RbHgCdBr₅ in C2/c; r²SCAN+rVV10; principal EFG component V_zz at the Rb site: 3.19 ×10²¹ V/m²; quadrupole asymmetry parameter for rubidium: 0.65; absolute value of the nuclear quadrupole coupling constant of rubidium: 10.3 MHz; highest nuclear quadrupole resonance frequency of rubidium: 5.50 MHz; principal EFG component V_zz at the Cd site: -6.47 ×10²¹ V/m²; quadrupole asymmetry parameter for cadmium: 0.63
LiY₄S₅ in I4/m; r2SCAN meta-GGA; principal EFG component V_zz at the Li site: -0.02 ×10²¹ V/m²; principal EFG component V_zz at the Y site: 0.52 ×10²¹ V/m²; quadrupole asymmetry parameter for yttrium: 0.51
Sr₆N₃H₂Cl in P3̄m1; r2SCAN meta-GGA; principal EFG component V_zz at the H site: 0.022 ×10²¹ V/m²; quadrupole asymmetry parameter for hydrogen: 0.00; absolute value of the nuclear quadrupole coupling constant of hydrogen: 0.0015 MHz; highest nuclear quadrupole resonance frequency of hydrogen: 0.0011 MHz; principal EFG component V_zz at the Cl site: 2.10 ×10²¹ V/m²; quadrupole asymmetry parameter for chlorine: 0.00
CsSb₂F₇ in C2/c; r2SCAN meta-GGA; principal EFG component V_zz at the Cs site: 3.84 ×10²¹ V/m²; quadrupole asymmetry parameter for cesium: 0.25; absolute value of the nuclear quadrupole coupling constant of cesium: 0.319 MHz; highest nuclear quadrupole resonance frequency of cesium: 0.068 MHz; principal EFG component V_zz at the Sb site: -35.6 ×10²¹ V/m²; quadrupole asymmetry parameter for antimony: 0.07
SrCaZnSbAs in Cmc2₁; r²SCAN+rVV10; principal EFG component V_zz at the Sr site: 4.12 ×10²¹ V/m²; quadrupole asymmetry parameter for strontium: 0.47; absolute value of the nuclear quadrupole coupling constant of strontium: 30.4 MHz; highest nuclear quadrupole resonance frequency of strontium: 4.97 MHz; principal EFG component V_zz at the Ca site: -0.78 ×10²¹ V/m²; quadrupole asymmetry parameter for calcium: 0.77
LaAl3Ge3 in R-3; r2SCAN meta-GGA; principal EFG component V_zz at the La site: -1.08 ×10²¹ V/m²; quadrupole asymmetry parameter for lanthanum: 0.00; absolute value of the nuclear quadrupole coupling constant of lanthanum: 5.40 MHz; highest nuclear quadrupole resonance frequency of lanthanum: 1.16 MHz; principal EFG component V_zz at the Al site: 0.27 ×10²¹ V/m²; quadrupole asymmetry parameter for aluminum: 0.76
In₃Sb in Pmmm; r²SCAN+rVV10; principal EFG component V_zz at the Sb site: 15.3 ×10²¹ V/m²; quadrupole asymmetry parameter for antimony: 0.19; absolute value of the nuclear quadrupole coupling constant of antimony: 201 MHz; highest nuclear quadrupole resonance frequency of antimony: 59.8 MHz
CdIn2NpCl8 in P2/m; r²SCAN+U; principal EFG component V_zz at the Cd site: -17.7 ×10²¹ V/m²; quadrupole asymmetry parameter for cadmium: 0.25; principal EFG component V_zz at the In site: 2.94 ×10²¹ V/m²; quadrupole asymmetry parameter for indium: 0.97; absolute value of the nuclear quadrupole coupling constant of indium: 54.9 MHz; highest nuclear quadrupole resonance frequency of indium: 8.41 MHz